Within r2SCAN, intermetallic PdZn₂Al [P6₃/mmc] is found to have a product of resistivity and electron mean free path along the least favourable axis of 16.4 ×10⁻¹⁶ Ω m².
intermetallic Nb₂VGa₂ [P4/mbm] was studied in r2SCAN, where its product of resistivity and electron mean free path along the least favourable axis equals 26.1 ×10⁻¹⁶ Ω m² and its degree of transport spin polarisation equals -28 %.
intermetallic Sr₃Mg₄Ag₄ [Immm] was studied in r2SCAN, where its product of resistivity and electron mean free path along the least favourable axis equals 22.0 ×10⁻¹⁶ Ω m².
Within r2SCAN, intermetallic TaNiIr₂ [P4/mmm] is found to have a product of resistivity and electron mean free path along the least favourable axis of 23.1 ×10⁻¹⁶ Ω m² and a degree of transport spin polarisation of -34 %.